First-principles data

Crystal	Space group	Case	Theory	Remark	Formation energy [eV]
SrPtPoO6	P312, trigonal	neutral O vacancy, 27-atom cell, from the pure elements	SCAN	doubtful: it includes the strain energy of another functional's geometry	2.36
Sn2Si6C7Ge	Cm, monoclinic	neutral Sn on the Si site (site 4 of 6), 32-atom cell, from the pure elements	hybrid DFT (HSE06)	doubtful: it includes the strain energy of another functional's geometry	2.02
lithium nickel copper oxide Li2NiCuO4	P2/m, monoclinic	neutral native Li interstitial, 32-atom cell, from the pure elements	r2SCAN+rVV10	-	-1.64
Zr-Nb-Au compound Zr2NbAu	P4/mmm, tetragonal	neutral Au on the Nb site, 32-atom cell, from the pure elements	DFT (r2SCAN)	-	-0.77
ordered Mg2Sn0.5Si0.5O4	P3m1, trigonal	neutral Li interstitial, 42-atom cell, from the pure elements	DFT (r2SCAN)	-	-0.50
V-Ru compound V2Ru3	I4/mmm, tetragonal	neutral Ru vacancy (4-fold site), 25-atom cell, V-rich	DFT (LDA)	doubtful: it includes the strain energy of another functional's geometry	1.52
Mg-Ta-Rh compound MgTaRh2	I4/mmm, tetragonal	neutral Ta vacancy, 32-atom cell, from the pure elements	DFT (r2SCAN)	-	2.29
vanadium gallium germanide V5GaGe2	C2/c, monoclinic	neutral Ge on the Ga site, 32-atom cell, from the pure elements	hybrid DFT (HSE06)	doubtful: it includes the strain energy of another functional's geometry	-0.43
indium gallium antimonide In3Ga4Sb7	P1, triclinic	neutral In vacancy (site 2 of 3), 28-atom cell, from the pure elements	LAK	doubtful: it includes the strain energy of another functional's geometry	2.17
BiTeO4	Cc, monoclinic	neutral Te vacancy (3-fold site), 24-atom cell, from the pure elements	mBEEF	doubtful: it includes the strain energy of another functional's geometry	6.16
Nb-Ir-Rh compound Nb2Ir9Rh	P4/mmm, tetragonal	neutral Ir vacancy (site 4 of 4), 48-atom cell, from the pure elements	hybrid DFT (HSE06)	doubtful: it includes the strain energy of another functional's geometry	2.89
potassium sodium indium phosphide K2NaInP2	C2/c, monoclinic	neutral native P interstitial, 24-atom cell, from the pure elements	MACE-MPA-0 (machine-learned potential)	-	0.55
CdHg5STe5	Cm, monoclinic	neutral Te on the Hg site (site 2 of 5), 36-atom cell, from the pure elements	DFT-PBEsol	-	1.57
Cs2PdTeO6	P-3m1, trigonal	neutral Cs vacancy, 30-atom cell, from the pure elements	hybrid DFT (HSE06)	doubtful: it includes the strain energy of another functional's geometry	6.07
Mg-Ni compound MgNi3	P-4m2, tetragonal	neutral Ni vacancy (12-fold site), 24-atom cell, Mg-rich	r2SCAN+rVV10	-	1.21
gold tin antimonide AuSn3Sb2	I4/mmm, tetragonal	neutral Au vacancy, 30-atom cell, from the pure elements	PET-OMat-S (machine-learned potential)	-	0.69
NaCu2H2Se2O10	C2/m	neutral O vacancy (site 2 of 4), 34-atom cell, from the pure elements	MS-B86bl	doubtful: it includes the strain energy of another functional's geometry	-0.38
La2Pd4GeAs3	P-4m2, tetragonal	neutral Pd vacancy (site 3 of 3), 30-atom cell, from the pure elements	DFT (r2SCAN)	-	1.48
Ta-V-Mn compound TaV2Mn3	P4/mmm, tetragonal	neutral Mn on the vanadium site, 24-atom cell, from the pure elements	r2SCAN+rVV10	doubtful: the cells may be in different spin or electronic states, so their differences needn't come from the stated change	0.96
In2GaTe2Se	I4mm, tetragonal	neutral Se on the Ga site, 30-atom cell, from the pure elements	PET-OMAD-S (machine-learned potential)	-	0.59
Ag3Al5	P2/m	neutral Al-on-Ag antisite (next to 5 Ag and 7 Al), 32-atom cell, Ag-rich	r2SCAN+rVV10	-	0.27
Sc2HfRu3	P-3m1	neutral Ru-on-Hf antisite, 36-atom cell, from the pure elements	PET-MAD-S 1.6 (machine-learned potential)	-	2.60
ruthenium gallium phosphide Ru2GaP	P4/mmm, tetragonal	neutral Ga vacancy, 32-atom cell, from the pure elements	hybrid DFT (HSE06)	doubtful: it includes the strain energy of another functional's geometry	1.78
copper bismuth phosphide Cu4BiP10	R3m, rhombohedral	neutral O interstitial, 30-atom cell, from the pure elements	DFT (r2SCAN)	-	-1.86
Ti-Ta-Co-Al compound TiTaCo2Al4	Pmm2, orthorhombic	neutral Ti vacancy, 32-atom cell, from the pure elements	DFT-PBEsol	-	3.45
BaZn2Al	R3m	neutral Al-on-Zn antisite (site 1 of 2), 32-atom cell, from the pure elements	DFT-PBEsol	-	0.02
Ti-Pt-In compound TiPt12In3	P4/mmm, tetragonal	neutral Pt vacancy (site 3 of 5), 32-atom cell, from the pure elements	OFR2	doubtful: it includes the strain energy of another functional's geometry	1.35
francium thallium chloride FrTl2Cl3	I4/mmm, tetragonal	neutral Tl on the Fr site, 30-atom cell, from the pure elements	hybrid DFT (HSE06)	doubtful: it includes the strain energy of another functional's geometry	1.66
zirconium titanium sulfide Zr2TiS6	P-3m1, trigonal	neutral Ti vacancy, 36-atom cell, from the pure elements	r2SCAN+D3(BJ)	-	8.20
indium gallium phosphide InGa6P7	Imm2, orthorhombic	neutral P vacancy (site 3 of 4), 28-atom cell, from the pure elements	SCAN+rVV10	doubtful: it includes the strain energy of another functional's geometry	3.11
Mg-Co-Zn compound MgCoZn12	C2/m, monoclinic	neutral Zn vacancy (site 2 of 4), 28-atom cell, from the pure elements	hybrid DFT (HSE06)	doubtful: it includes the strain energy of another functional's geometry	0.41
La-Y-Cu compound LaYCu2	P4/mmm, tetragonal	neutral La vacancy, 32-atom cell, from the pure elements	DFT-PBEsol	-	1.84